DFT results

cubic OsAl in Pm-3m, Pt diffusion via vacancies, substitutional on the Os site, paired with an Os vacancy, chemical potentials limited by the elemental phases or spontaneous vacancy formation, competing compounds neglected by PBEsol on r2SCAN geometries (remark: the same calculation in r2SCAN missed its lab check; an upper bound; diffusion in real samples may be far faster) => Os-rich activation energy for diffusion via equilibrium vacancies 4.38 eV, Al-rich activation energy for diffusion via equilibrium vacancies 3.68 eV
ZrC in Fm-3m, Ta migration by the vacancy mechanism, on Zr's site, paired with a vacancy of Zr, rich limits set by the pure elements or spontaneous vacancies, ignoring other compounds by RPBE on r2SCAN geometries (remark: the same calculation in r2SCAN missed its lab check; a lower path may be missing; diffusion in real samples may be far faster) => Zr-rich activation energy for diffusion via equilibrium vacancies 11.59 eV, C-rich activation energy for diffusion via equilibrium vacancies 10.71 eV